Calculated properties

| formula | space group | case | method | remark | result |
|---|---|---|---|---|---|
| Mo₃Al | No. 223 | isolated 0.46 nm thick (111) slab, 7 atomic layers, both faces Al-terminated, 300 K, current along [10-1] | PBEsol + non-self-consistent spin-orbit coupling on rescaled r2SCAN geometries | not checked against measurements | ballistic conductance per width 2.56 G₀/nm; ballistic conductance per cross-sectional area 0.429 ×10¹⁵ S/m²; ratio to the bulk's ballistic conductance per area 0.891; ratio to the bulk's conductivity (at the same constant relaxation time) 0.319 |
| nickel monoaluminide (NiAl) | No. 221 | isolated 0.61 nm thick (110) slab, 3 atomic layers, with 8.6 O atoms/nm² adsorbed in an ordered layer on the top face, 300 K, current along [001] | RPBE on rescaled r2SCAN geometries | not checked against measurements | ballistic conductance per width 6.44 G₀/nm; ballistic conductance per cross-sectional area 0.807 ×10¹⁵ S/m²; ratio to the bulk's ballistic conductance per area 0.836; ratio to the bulk's conductivity (at the same constant relaxation time) 0.522; ratio to the clean film's ballistic conductance (along the same crystal direction) 0.698 |
| copper dialuminide (CuAl₂) | No. 140 | isolated 0.5 nm thick (100) slab, 5 atomic layers, both faces Al-terminated and cut 1.09 Å above the next Al layer, 300 K, current along [010] | r2SCAN | not checked against measurements | ballistic conductance per width 8.73 G₀/nm; ballistic conductance per cross-sectional area 1.35 ×10¹⁵ S/m²; ratio to the bulk's ballistic conductance per area 1.46; ratio to the bulk's conductivity (at the same constant relaxation time) 1.33 |
| gold (Au) | No. 225 | isolated 1.75 nm thick (110) slab, 12 atomic layers, 300 K, current along [1-10] | PBEsol on rescaled r2SCAN geometries | not checked against measurements | ballistic conductance per width 21.5 G₀/nm; ballistic conductance per cross-sectional area 0.963 ×10¹⁵ S/m²; ratio to the bulk's ballistic conductance per area 1.05; ratio to the bulk's conductivity (at the same constant relaxation time) 0.979 |
| copper (Cu) | No. 225 | isolated 3.93 nm thick (100) slab, 22 atomic layers, 300 K, current along [001] | r2SCAN | not checked against measurements | ballistic conductance per width (Fermi level shifted by -0.2 eV) 52.9 G₀/nm; ballistic conductance per width (Fermi level shifted by -0.1 eV) 54.3 G₀/nm; ballistic conductance per width (Fermi level shifted by +0.1 eV) 55.7 G₀/nm; ballistic conductance per width (Fermi level shifted by +0.2 eV) 56.1 G₀/nm |
| CoSi2 | Fm-3m | free-standing 1.23 nm thick (111) film, 12 atomic layers, both faces Si-terminated and cut 0.77 Å above the next Co layer, with 8.2 H atoms/nm² adsorbed in an ordered layer on the top face, 300 K, current along [10-1] | PBEsol on rescaled r2SCAN geometries | not checked against measurements | ballistic conductance per width 11.3 G₀/nm; ballistic conductance per cross-sectional area 0.716 ×10¹⁵ S/m²; ratio to the bulk's ballistic conductance per area 0.890; ratio to the bulk's conductivity (at the same constant relaxation time) 0.674; ratio to the clean film's ballistic conductance (along the same crystal direction) 0.837 |
| Ir | Fm-3m | free-standing 1.78 nm thick (111) film, 8 atomic layers, with 7.8 H atoms/nm² adsorbed in an ordered layer on the top face, 300 K, current along [1-21] | PBEsol + non-self-consistent spin-orbit coupling on rescaled r2SCAN geometries | not checked against measurements | ballistic conductance per width (Fermi level shifted by -0.2 eV) 32.9 G₀/nm; ballistic conductance per width (Fermi level shifted by -0.1 eV) 32.3 G₀/nm; ballistic conductance per width (Fermi level shifted by +0.1 eV) 31.0 G₀/nm; ballistic conductance per width (Fermi level shifted by +0.2 eV) 30.7 G₀/nm |
| ruthenium (Ru) | No. 194 | isolated 1.17 nm thick (10-10) slab, 10 atomic layers, both faces Ru-terminated and cut 0.78 Å above the next layer, with 8.7 O atoms/nm² adsorbed in an ordered layer on the top face, 300 K, current along [1-210] | r2SCAN | not checked against measurements; magnetic here, unlike the bulk, perhaps spuriously; functionals differ widely on its moments | ballistic conductance per width (Fermi level shifted by -0.2 eV) 18.1 G₀/nm; ballistic conductance per width (Fermi level shifted by -0.1 eV) 18.0 G₀/nm; ballistic conductance per width (Fermi level shifted by +0.1 eV) 19.2 G₀/nm; ballistic conductance per width (Fermi level shifted by +0.2 eV) 20.1 G₀/nm |
| niobium arsenide (NbAs) | No. 109 | isolated 0.59 nm thick (001) slab, 4 atomic layers, unlike faces with the top one Nb-terminated, with 8.3 F atoms/nm² adsorbed in an ordered layer on the top face, 300 K, current along the less conductive in-plane <100> axis | PBEsol + non-self-consistent spin-orbit coupling on rescaled r2SCAN geometries | not checked against measurements; functionals differ widely on its moments | ballistic conductance per width 1.91 G₀/nm; ballistic conductance per cross-sectional area 0.253 ×10¹⁵ S/m²; ratio to the bulk's ballistic conductance per area 5.45; ratio to the bulk's conductivity (at the same constant relaxation time) 2.27 |
| titanium disilicide (TiSi₂) | No. 70 | isolated 2.98 nm thick (001) slab, with a the shortest axis and c the longest, 14 atomic layers, 300 K, current along [100] | r2SCAN | not checked against measurements | ballistic conductance per width 21.0 G₀/nm; ballistic conductance per cross-sectional area 0.545 ×10¹⁵ S/m²; ratio to the bulk's ballistic conductance per area 0.814; ratio to the bulk's conductivity (at the same constant relaxation time) 0.659 |
| niobium disilicide (NbSi₂) | No. 180 | isolated 0.88 nm thick (0001) slab, 4 atomic layers, 300 K, current along [11-20] | PBEsol + non-self-consistent spin-orbit coupling on rescaled r2SCAN geometries | not checked against measurements | ballistic conductance per width 6.99 G₀/nm; ballistic conductance per cross-sectional area 0.619 ×10¹⁵ S/m²; ratio to the bulk's ballistic conductance per area 1.72; ratio to the bulk's conductivity (at the same constant relaxation time) 1.45 |
| cobalt aluminide (CoAl) | No. 221 | isolated 1.2 nm thick (110) slab, 6 atomic layers, with 8.9 H atoms/nm² adsorbed in an ordered layer on the top face, 300 K, current along [001] | PBEsol | not checked against measurements | ballistic conductance per width (Fermi level shifted by -0.2 eV) 11.1 G₀/nm; ballistic conductance per width (Fermi level shifted by -0.1 eV) 10.7 G₀/nm; ballistic conductance per width (Fermi level shifted by +0.1 eV) 8.28 G₀/nm; ballistic conductance per width (Fermi level shifted by +0.2 eV) 8.31 G₀/nm |
| molybdenum (Mo) | No. 229 | isolated 3 nm thick (111) slab, 33 atomic layers, 300 K, current along [10-1] | PBEsol + non-self-consistent spin-orbit coupling on rescaled r2SCAN geometries | not checked against measurements | ballistic conductance per width 19.4 G₀/nm; ballistic conductance per cross-sectional area 0.504 ×10¹⁵ S/m²; ratio to the bulk's ballistic conductance per area 0.412; ratio to the bulk's conductivity (at the same constant relaxation time) 0.184 |
| nickel monosilicide (NiSi) | No. 62 | isolated 0.77 nm thick (100) slab, 12 atomic layers, both faces Si-terminated and cut 0.87 Å above the next Ni layer, with 5.4 N atoms/nm² adsorbed in an ordered layer on the top face, 300 K, current along [001] | RPBE on rescaled r2SCAN geometries | not checked against measurements; partly reconstructed from the ideal cut | ballistic conductance per width (Fermi level shifted by -0.2 eV) 2.42 G₀/nm; ballistic conductance per width (Fermi level shifted by -0.1 eV) 2.03 G₀/nm; ballistic conductance per width (Fermi level shifted by +0.1 eV) 3.19 G₀/nm; ballistic conductance per width (Fermi level shifted by +0.2 eV) 3.75 G₀/nm |
| scandium trialuminide (Al₃Sc) | No. 221 | isolated 0.61 nm thick (100) slab, 3 atomic layers, both faces Al-terminated, with 6 O atoms/nm² adsorbed in an ordered layer on the top face, 300 K, current along [011] | RPBE on rescaled r2SCAN geometries | not checked against measurements | ballistic conductance per width 3.81 G₀/nm; ballistic conductance per cross-sectional area 0.475 ×10¹⁵ S/m²; ratio to the bulk's ballistic conductance per area 0.847; ratio to the bulk's conductivity (at the same constant relaxation time) 0.708; ratio to the clean film's ballistic conductance (along the same crystal direction) 0.665 |
| IrAl | No. 221 | isolated 0.64 nm thick (110) slab, 3 atomic layers, with 7.9 H atoms/nm² adsorbed in an ordered layer on the top face, 300 K, current along [001] | r2SCAN | not checked against measurements | ballistic conductance per width (Fermi level shifted by -0.2 eV) 7.62 G₀/nm; ballistic conductance per width (Fermi level shifted by -0.1 eV) 7.94 G₀/nm; ballistic conductance per width (Fermi level shifted by +0.1 eV) 6.52 G₀/nm; ballistic conductance per width (Fermi level shifted by +0.2 eV) 6.08 G₀/nm |
| rhodium (Rh) | No. 225 | isolated 0.66 nm thick (111) slab, 3 atomic layers, with 8 F atoms/nm² adsorbed in an ordered layer on the top face, 300 K, current along [1-21] | PBEsol on rescaled r2SCAN geometries | not checked against measurements | ballistic conductance per width 13.9 G₀/nm; ballistic conductance per cross-sectional area 1.65 ×10¹⁵ S/m²; ratio to the bulk's ballistic conductance per area 0.710; ratio to the bulk's conductivity (at the same constant relaxation time) 0.494; ratio to the clean film's ballistic conductance (along the same crystal direction) 0.800 |
| titanium nitride (TiN) | No. 225 | isolated 2.96 nm thick (100) slab, 14 atomic layers, 300 K, current along [011] | RPBE on rescaled r2SCAN geometries | not checked against measurements | ballistic conductance per width (Fermi level shifted by -0.2 eV) 42.4 G₀/nm; ballistic conductance per width (Fermi level shifted by -0.1 eV) 43.4 G₀/nm; ballistic conductance per width (Fermi level shifted by +0.1 eV) 47.1 G₀/nm; ballistic conductance per width (Fermi level shifted by +0.2 eV) 49.1 G₀/nm |
| titanium monosilicide (TiSi) | No. 62 | isolated 1.09 nm thick (010) slab, 6 atomic layers, 300 K, current along [001] | PBEsol on rescaled r2SCAN geometries | not checked against measurements | ballistic conductance per width 4.01 G₀/nm; ballistic conductance per cross-sectional area 0.287 ×10¹⁵ S/m²; ratio to the bulk's ballistic conductance per area 1.17; ratio to the bulk's conductivity (at the same constant relaxation time) 0.623 |
| niobium (Nb) | No. 229 | isolated 0.7 nm thick (110) slab, 3 atomic layers, 300 K, current along [001] | r2SCAN | not checked against measurements | ballistic conductance per width (Fermi level shifted by -0.2 eV) 16.9 G₀/nm; ballistic conductance per width (Fermi level shifted by -0.1 eV) 16.1 G₀/nm; ballistic conductance per width (Fermi level shifted by +0.1 eV) 15.5 G₀/nm; ballistic conductance per width (Fermi level shifted by +0.2 eV) 15.1 G₀/nm |
| tungsten disilicide (WSi₂) | No. 139 | isolated 1.17 nm thick (001) slab, 9 atomic layers, both faces Si-terminated and cut 1.29 Å above the next W layer, 300 K, current along [010] | PBEsol + non-self-consistent spin-orbit coupling on rescaled r2SCAN geometries | not checked against measurements | ballistic conductance per width (Fermi level shifted by -0.2 eV) 6.79 G₀/nm; ballistic conductance per width (Fermi level shifted by -0.1 eV) 5.31 G₀/nm; ballistic conductance per width (Fermi level shifted by +0.1 eV) 7.52 G₀/nm; ballistic conductance per width (Fermi level shifted by +0.2 eV) 7.47 G₀/nm |
| nickel disilicide (NiSi₂) | No. 225 | isolated 0.38 nm thick (110) slab, 2 atomic layers, 300 K, current along [1-10] | RPBE on rescaled r2SCAN geometries | not checked against measurements | ballistic conductance per width 2.23 G₀/nm; ballistic conductance per cross-sectional area 0.445 ×10¹⁵ S/m²; ratio to the bulk's ballistic conductance per area 0.748; ratio to the bulk's conductivity (at the same constant relaxation time) 0.619 |
| RuAl | Pm-3m | free-standing 1.04 nm thick (100) film, 7 atomic layers, both faces Al-terminated, with 5.6 O atoms/nm² adsorbed in an ordered layer on the top face, 300 K, current along [010] | r2SCAN | not checked against measurements | ballistic conductance per width 8.54 G₀/nm; ballistic conductance per cross-sectional area 0.634 ×10¹⁵ S/m²; ratio to the bulk's ballistic conductance per area 0.500; ratio to the bulk's conductivity (at the same constant relaxation time) 0.455; ratio to the clean film's ballistic conductance (along the same crystal direction) 0.839 |
| cobalt (Co) | No. 194 | isolated 0.4 nm thick (0001) slab, 2 atomic layers, 300 K, current along [11-20] | PBEsol | not checked against measurements | ballistic conductance per width (Fermi level shifted by -0.2 eV) 7.32 G₀/nm; ballistic conductance per width (Fermi level shifted by -0.1 eV) 7.10 G₀/nm; ballistic conductance per width (Fermi level shifted by +0.1 eV) 6.49 G₀/nm; ballistic conductance per width (Fermi level shifted by +0.2 eV) 6.25 G₀/nm |